r2SCAN gives Ti3SnB (P63/mmc, No. 194) an electric field gradient (EFG) Vzz at boron nuclei of 0.80 ×10²¹ V/m², an EFG asymmetry parameter η at the B site of 0.00, an absolute value of the nuclear quadrupole coupling constant of boron of 0.783 MHz and a maximum boron nuclear quadrupole resonance (NQR) frequency of 0.392 MHz.
r²SCAN+rVV10 predicts that Ag2HgGeTe3S (Cm) has a bulk modulus K of 39 GPa.
r²SCAN+U+rVV10 gives CuFeBr3Cl (P1, No. 1) a m*h (∥ [110]) of 3.4 mₑ, a hole effective mass mh* at 11° from the (001) normal of 10 mₑ and an effective hole mass 11° away from the [1−10] direction of 15 mₑ.
r2SCAN gives PtCu7Zn4 (P-1, No. 2) a density of states at the Fermi energy of 0.30 per eV per atom.
r²SCAN+rVV10 predicts that NaLiPbCl4 (Imma, No. 74) has a volume per atom of 25.6 Å3/atom.
r2SCAN gives TiMoGe4 (C2/m) a volume per atom of 15.5 Å3/atom.
r2SCAN gives YbMgPd (Pnma, No. 62) an average QTAIM atomic volume of Yb of 18.3 Å³, an average QTAIM atomic volume of Mg of 8.0 Å³ and an average QTAIM atomic volume of Pd of 38.2 Å³.
HSE06 predicts that Hg2ZnS3 (Cmc21, No. 36) has a calculated Eg (direct) of 1.26 eV, a calculated energy gap including spin-orbit interaction of 1.25 eV and a calculated lowest direct energy gap with spin–orbit effects of 1.25 eV.